First-principles data

* PdInTaO6 in P42nm: DFT (r2SCAN) distance to the next valence band 0.00 eV
* CsZn2TlSb2 in P-3m1: r2SCAN+rVV10 distance to the next valence band 0.07 eV
* RbAuS in Cmcm: r2SCAN+rVV10 distance to the next valence band 0.88 eV
* Cs2Ge4O7 in P-3m1: DFT (r2SCAN) distance to the next valence band 0.03 eV
* In2S3 in I41md: r2SCAN+rVV10 distance to the next valence band 0.00 eV
* Cu10Te4S13 in Cm: DFT (r2SCAN) distance to the next valence band 0.07 eV
* RuTe8Cl2 in C2/c: r2SCAN+rVV10 distance to the next valence band 0.33 eV
* BSeF in R3m: r2SCAN+rVV10 distance to the next valence band 0.00 eV
* CsTbS2 in P63/mmc: r2SCAN+rVV10 distance to the next valence band 0.00 eV
* La4Cu4O4SeS3 in P4mm: DFT (r2SCAN) distance to the next valence band 0.00 eV
* Mg9Si5 in R-3c: DFT (r2SCAN) distance to the next valence band 0.24 eV
* LaSc3Te6 in P21/m: r2SCAN+rVV10 distance to the next valence band 0.33 eV